OH-terminated β-Ga$_{2}$O$_{3}$(010) with 5.8 terminal and 5.8 bridging hydroxyls per nm², surface O atom (bonded to H and 2 Ga, and to Zr of the adsorbate; donating an H bond to O; 1.7 Å below the adsorbate-free surface's top heavy atom) beside the adsorbed product of the step O-H* + Zr(NMe2)4 → O-Zr(NMe2)3* + HNMe2, surface coverage 0.73 nm⁻²; r2SCAN+rVV10 (remark: the product may have lower forms); length of the O–H bond 0.99 Å; shortest O-Ga bond distance 1.91 Å; longest O-Ga bond distance 1.97 Å; interatomic distance of the O-Zr bond (substrate to adsorbate) 2.63 Å; H···O hydrogen-bond length (as donor) 1.69 Å
hydroxylated α-Al2O3(0001), with 15.3 bridging OH per nm², band of the rock of CH3 bonded to Si (mixed with the bend of OH bonded to two Al; the highest in wavenumber of 3 such; 3 modes per cell) at the reacting site before the step O-SiMe3* + TiCl4 → O-TiCl3* + SiMe3Cl (earlier: SiMe3(NMe2) binds at O-H and loses NMe2 as HNMe2), 1.4 nm² cell; DFT (PBEsol) (remark: not checked against measurements; rough, from few k-points); IR intensity per cell summed over both in-plane directions 230 km/mol
CH$_{3}$CH$_{2}$I* dissociation to C$_{2}$H$_{5}$* + I* on F/Mo(110) with 10.7 F atoms/nm², simulation cell of 1.12 nm² in the surface plane; harmonic transition-state theory on RPBE//rev-vdW-DF2 (remark: the layer rearranges into a higher form than its reference, and a lower one may exist; the layer has a lower arrangement that the search missed; further bonds break past the saddle); 300 °C reverse rate constant per site at unit coverages, log10(k/s⁻¹) 0.1
Si (Fd-3m), Re on Si's site at the 90° Shockley partial, Burgers vector 1/6⟨112⟩, line along ⟨110⟩, glide plane (111), core structure: glide set, with the double-period reconstruction, one defect per 15.4 Å of line; HSE06 on r2SCAN geometries (remark: not checked against measurements); most stable charge state at the dislocation core with the Fermi level at mid-gap -1 e; equilibrium charge state q in the bulk for E$_{F}$ = E$_{VBM}$ + E$_{g}$/2 -1 e; Fermi level above the bulk VBM at which the defect at the core changes between charge states 0 and -1 0.33 eV; 0/-1 charge-state transition energy in the bulk crystal, away from the dislocation, referenced to the bulk valence band edge 0.48 eV
a-SiO$_{2}$ (4.1 OH/nm²), band of the Hf-O stretch of OH bonded to Hf (mixed with the motion of the slab's own bonds; the lower in wavenumber of 2 such; one mode per cell) at the reacting site after the step O-H* + O-Hf(OH)3* → (O)2Hf(OH)2* + H2O (earlier: HfCl4 binds at O-H and loses Cl as HCl, then H2O replaces the grafted group's Cl with OH, releasing HCl (three times)), lateral cell size 1.5 nm²; DFT (PBEsol) (remark: not checked against measurements; one small patch, and a learned potential made the glass; the product may have lower forms; less sure, as it couples to atoms that were held); IR band intensity per simulation cell (electric field along the surface normal) 6.8 km/mol
w-aluminium nitride, vacancy-magnesium pair (Va$_{Al}$–Mg$_{Al}$), charge 0, spin 1, about Cs symmetry, nucleus: N with 2 Al at 1.85 Å and 1 Mg at 2.02 Å, 3.5 Å from the atom with the most spin; hybrid DFT (HSE06) (remark: the ground state is unsure; may be spin-contaminated); principal component of A(¹⁴N) with the smallest absolute value 8.45 MHz; ¹⁴N A-tensor eigenvalue of intermediate magnitude 8.50 MHz; ¹⁴N HFC tensor principal value of greatest magnitude -45.1 MHz; core contribution to A$_{iso}$(¹⁴N) 17.4 MHz
bare monoclinic HfO2(-111), surface Hf atom (bonded to 6 O, and to N of the adsorbate; 1.3 Å below the adsorbate-free surface's top heavy atom) beside intact adsorbed NMe3, coverage 0.76 per nm²; HSE06 ΔSCF on r2SCAN+rVV10 geometries (remark: its lab check passed, but had no case like this; its calibration, in a metal, may not carry over; less sure for a transition metal in a compound); E$_{B}$(Hf 4f7/2) (adsorbate-free surface E$_{vac}$ = 0, calibrated to one experimental line) 21.62 eV
SiO$_{2}$ on the {0001} faces of 4H-SiC (structural model 4), C atom (bonded to 2 H at 1.09 to 1.10 Å and 2 C at 1.61 Å; bonded to the added H; 0.5 Å into the 4H-SiC from the interface at the Si face (0001) of 4H-SiC) at a regular C-C bond with added 2 H (charge 0; 0.6 Å into the 4H-SiC from the interface at the Si face (0001) of 4H-SiC) in a stack; HSE06 ΔSCF (remark: atoms' shifts narrowly missed their lab check; one small model of the interface; the named bond stays whole, and another breaks); C 1s core-level shift relative to the mean binding energy inside defect-free 4H-SiC 2.29 eV